With r²SCAN+rVV10//rev-vdW-DF2, we obtain for γ-Ni31Si12 a formation energy of -0.47 eV atom⁻¹. Experimentally, it has a formation enthalpy of -0.4459 eV/atom.